orthorhombic Y₃NbO₇ (Pnma) by MACE-MPA-0+D3(BJ) (machine-learned potential) => Hill-averaged shear modulus GH 69.59 GPa, Young's modulus (Voigt–Reuss–Hill average) 177.8 GPa, ν_VRH 0.277, polycrystalline longitudinal elastic wave velocity vl 6.526 km/s, vt (polycrystal) 3.622 km/s, elastic Debye temperature θD 505.4 K; vs experiment: Y3NbO7 (Fm-3m): Young's modulus 236 GPa
orthorhombic CuPt₂AgAl₄ (Pmmm) by LDA (remark: doubtful: it includes the strain energy of another functional's geometry) => formation enthalpy -0.55 eV atom⁻¹
L12 Ag₃In, uniaxially strained by -1.2% along [110] by r2SCAN => density ρ 9.934 g cm⁻³, average nearest-neighbor distance 2.926 angstrom, distance from silver to the closest atom in its first coordination shell 2.926 angstrom, distance from Ag to its farthest first-shell neighbor 2.971 angstrom, average transverse strain 0.511 %
zincblende TiC (F4̄3m) by RPA@r²SCAN => E − E_rocksalt 724.0 meV atom⁻¹
rhombohedral Ti₃Te₄ (R3̄), +2% biaxial strain parallel to (0001), zero out-of-plane strain by r2SCAN => average nearest-neighbor distance 2.721 angstrom, distance from tellurium to the closest atom in its first coordination shell 2.716 angstrom, distance from Te to its farthest first-shell neighbor 2.896 angstrom
rhombohedral ordered Ge₀.₈Sn₀.₂Se₀.₄Te₀.₆ (R3̄m) by WC (remark: doubtful: it includes the strain energy of another functional's geometry) => formation enthalpy -0.22 eV atom⁻¹
tetragonal MgScTi₄Ni₆ (I4/mmm), uniaxially strained by -0.8% along [110] by r2SCAN => mean density of states in a window of roughly ±0.4 eV centred on EF 0.921 states/eV per atom, strain energy 0.282 meV atom⁻¹, stress along the uniaxial loading direction (positive for tension) -0.781 GPa
trigonal VMo₂Si₃C₆ (P3m1), uniaxially strained by +3% along [11̄00], zero transverse strain by HSE06 => computed Eg 0.00 eV
EuHgPb (P63mc) by HISS => volume per atom 29.5 Å3/atom
orthorhombic PdNi₂B (Cmcm), ε_biax = +0.5% in the (001) plane by PBEsol => optical reflectivity at a wavelength of 589 nm 63.94 %, refractive index at 589 nm 2.158, extinction coefficient at 589 nm 3.736, refractive index at 193 nm 1.530, extinction coefficient at 193 nm 1.780
Ti2CoNiGe2 (Pmc21) by PBEsol => elastic Debye temperature θD 481.8 K
C7H6N4S3 (P-1) by rVV10 (remark: doubtful: the cell isn't fully relaxed) => computed minimum direct energy gap 1.754 eV
TaCu5 (P4/mmm) by PBEsol => volume per atom 12.5 Å3/atom
tetragonal GaBAs₂ (P4̄m2) by MACE-MPA-0 (machine-learned potential) => second-order elastic constant C44 48.19 GPa, ν_VRH 0.285, empirically predicted hardness HV 6.048 GPa, polycrystalline longitudinal elastic wave velocity vl 5.078 km/s, vt (polycrystal) 2.786 km/s, elastic Debye temperature θD 349.4 K
TaWSSe3 (P-3m1), at 8 GPa by rVV10 => second-order elastic constant C33 162.3 GPa, second-order elastic constant C44 26.04 GPa, ν_VRH 0.296
tetragonal Al₂SnSe (I4̄2d), under 4 GPa pressure by PBEsol => volume per atom 24.9 Å3/atom
orthorhombic ordered HgSe₀.₆Te₀.₄ (Imm2), under 2 GPa pressure by BEEF-vdW => volume per atom 32.6 Å3/atom
orthorhombic ordered Mo₀.₅W₀.₅RhCo₂ (Amm2) by PBEsol => net magnetic moment μ 0.18 μB per atom
orthorhombic Ru₄PtCu₃Al₈ (Amm2) by PET-OMat-S (machine-learned potential) => volume per atom 13.6 Å3/atom
tetragonal Hf₄WN₄ (I4/m), ε_biax = +2.4% in the (100) plane by OFR2 => mean density of states in a window of roughly ±0.2 eV centred on EF 0.182 states/eV per atom
rhombohedral Pd₂NiSn₄ (R3̄m), uniaxially strained by +4.5% along [11̄00] by r2SCAN => mean density of states in a window of roughly ±0.2 eV centred on EF 0.354 states/eV per atom, strain energy 9.351 meV atom⁻¹, stress along the uniaxial loading direction (positive for tension) 3.232 GPa
cubic Cs₃SO₄F (P4̄3m) by SevenNet-l3i5 (machine-learned potential) => Hill-averaged shear modulus GH 11.50 GPa, Young's modulus (Voigt–Reuss–Hill average) 29.69 GPa, second-order elastic constant C11 37.91 GPa, second-order elastic constant C12 16.54 GPa, second-order elastic constant C44 12.07 GPa, ν_VRH 0.291
orthorhombic Mn₂CuAu₃ (Cmmm) by r2SCAN => mean density of states in a window of roughly ±0.4 eV centred on EF 0.409 states/eV per atom, maximum atom-resolved spin moment 4.129 μB
Bi3SbS3 (P21/m), -2% biaxial strain in the (100) plane by r²SCAN-L => computed Eg 0.72 eV